Simulation summary

Formula; Symmetry; Case; Functional; D(E) averaged from about 0.2 eV below to about 0.2 eV above EF [states/eV per atom]
cubic Ta-W compound TaW; Fd3̄m; (110) facet, 9.1 Å film; PBEsol; 0.842